Calculated properties

Compound, Space group, Case, Functional, Remark, Result
MoRhCo₂, "P3m1, No. 156", -, MS2, -, N(E) within ~0.2 eV of E_F 0.866 states/eV per atom; average v_F 3.308 10⁵ m/s; degree of spin polarisation around E_F -36.97 %; largest local magnetic moment (spin contribution) 1.885 μ_B
wurtzite aluminum nitride, -, -, MEAM (force field), -, lowest zone-center optical phonon frequency (negative if imaginary) 195.4 cm-1
VWMoSi₆, "Fmm2, No. 42", -, r²SCAN, doubtful: it includes the strain energy of another functional's geometry, E_f -0.4 eV/atom
CsPbBr₃ (cesium lead bromide), "Amm2, No. 38", +1.2% uniaxial strain parallel to [010], HSE06@PBE, -, calculated lowest direct bandgap 2.336 eV
Pb₂TiSnO₆, "Pmm2, No. 25", -, optB88-vdW, -, m_e* 0.63 m0
Ga₂PAs, "Cm, No. 8", -1.6% uniaxial strain parallel to [001], GLLB-SC, -, m_e* 0.17 m0
C2Si3O10, C2, -, r²SCAN, -, E_f -2.2 eV/atom
MgBi2TiO6, R-3, +1% biaxial strain in the (0001) plane, PBEsol, -, lattice constant a 5.690 Å; c-axis length 13.26 Å; volumetric mass density 7.857 g/cc; average nearest-neighbour interatomic distance 2.065 Å; shortest center-to-vertex distance in the Bi coordination polyhedron 2.389 Å; first-shell Bi bond distance (max.) 2.416 Å
Mg2CrSeO8, Amm2, on the lattice of Mg2CrWO8, PBEsol, -, m_e* 2.84 m0
Pb₇GeO₈, "Cm, No. 8", -1% equibiaxial strain in (001), rev-vdW-DF2, -, lattice constant a 5.045 Å; b 4.882 Å; c-axis length 23.87 Å; volumetric mass density 9.327 g/cc; average nearest-neighbour interatomic distance 2.192 Å; shortest center-to-vertex distance in the Ge coordination polyhedron 1.897 Å
MnZnS₂, "Cm, No. 8", -1% equibiaxial strain in (010), PBEsol, -, magnetic moment 0.0 Bohr magnetons per atom
NbSnTe₄, "P3m1, No. 156", -, r²SCAN+rVV10, -, N(E) within ~0.2 eV of E_F 0.746 states/eV per atom